The nitrogen-vacancy pair (N$_\text{C}$–V$_\text{C}$) in 4H-silicon carbide (#186) (4H polytype, charge 0, spin 1/2, on the hexagonal site of C and the quasi-cubic site of C, about Cs symmetry) was studied in PBEsol on HSE06 geometries, where its net spin on all the C atoms equals 0.37 electrons, its net spin on all the N atoms equals 0.00 electrons and its net spin on all the Si atoms equals 0.63 electrons.